DFT results

zirconium silicide ZrSi₂ (space group Cmcm), substitutional Mg impurity at the Si site (MgSi), the lowest of the inequivalent sites, rich limits set by the pure elements or spontaneous vacancies, ignoring other compounds / RPBE on r2SCAN geometries (remark: not checked against measurements) / Mg impurity formation energy in the Zr-rich limit, referenced to bulk Mg: -0.22 eV / Mg impurity formation energy in the Si-rich limit, referenced to bulk Mg: 0.61 eV